Calculated properties

formula, symmetry, system, method, result
MnAl6, Cmcm, "Fe substituting for Mn, 1 in 4", optB86b-vdW, density of states within about 0.4 eV of the Fermi level 0.311 states/eV per atom
CoNiB2, "Pm, #6", -, r²SCAN, density of states within about 0.4 eV of the Fermi level 0.446 states/eV per atom; energy of mixing from NiB and CoB in the Cmcm structure 6.734 meV/atom